Task: estimate the HSE06 on r2SCAN geometries result for an O atom (bonded to 2 In, 1 Ga and 1 Zn; 3.86 Å from the defect) at interstitial H (charge -1; as a hydroxyl; nearest metals In at 2.6 Å, In at 2.7 Å, Zn at 2.8 Å, Ga at 2.8 Å and Zn at 3.2 Å) in a-In–Ga–Zn–O with cation ratio In:Ga:Zn = 2:1:1 (remark: such values missed their lab check; a learned potential made the glass; it may ionize in a larger cell; metals trap two of the electrons, and in HSE06 such forms are almost never as stable as charge +1; the sign means little, as η is near 1).
Answer: nuclear quadrupole coupling constant C_Q of ¹⁷O -2.46 MHz

Q: What does HISS give for an interstitial O2 molecule in amorphous Ga-Zn oxide (Ga:Zn = 1:1) (at a site beside a void where it rests at charge 0 as a triplet O2 molecule, with O bonded to no metal, and O bonded to Zn at 2.39 Å) (remark: a learned potential made the glass; not checked against measurements, and a related check on crystals missed; one site in one model)?
A: The transition level ε(−2/0) measured down from the CBM is 1.48 eV, the transition level ε(−1/0) measured down from the CBM is 1.36 eV and the transition level ε(−2/−1) measured down from the CBM is 1.61 eV.

Q: What does rev-vdW-DF2 give for an adlayer of atomic Br on Al/Sc-terminated Al3Sc(111) (1.16 nm² cell)?
A: The eΦ at an adsorbate coverage of 4.3 per nm² is 4.71 eV, the average Bader charge per adsorbate at a coverage of 4.3 nm⁻² is -0.73 e, the eΦ at an adsorbate coverage of 5.2 per nm² is 4.82 eV, the average Bader charge per adsorbate at a coverage of 5.2 nm⁻² is -0.72 e, the eΦ at an adsorbate coverage of 6.0 per nm² is 4.77 eV and the average Bader charge per adsorbate at a coverage of 6.0 nm⁻² is -0.73 e.

Q: What does DFT-r2SCAN give for interstitial O$_{2}$ in amorphous Ga-Zn-O (Ga:Zn = 1:5) (next to a void, where at charge 0 it settles as molecular O$_{2}$ in the triplet state, one O lacking metal bonds and the other forming a 2.38 Å bond to Zn) (remark: a learned potential made the glass; not checked against measurements, and a related check on crystals missed; one site in one model; includes a lasting rearrangement of the glass)?
A: The transition level ε(−2/0) measured down from the CBM is 0.66 eV and the transition level ε(−2/−1) measured down from the CBM is 0.46 eV.